First-principles data

α-cristobalite SiO₂(101) with single silanols (one OH per surface Si) at 4.9 per nm², reaction O-AlMe(OiPr)* + NH3 → O-Al(NH2)(OiPr)* + CH4 (co-reactant's ligand exchange; following O-H* + AlMe2(OiPr) → O-AlMe(OiPr)* + CH4; the grafted Al is bonded to one O and one OH of the surface), 1.63 nm² simulation cell
functional: transition-state theory on HSE06-D3(BJ)//r2SCAN+rVV10
remark: r2SCAN+rVV10 missed its lab check on barriers
log10 of the rate constant in s⁻¹ from the adsorbed state at 400 °C: 1.3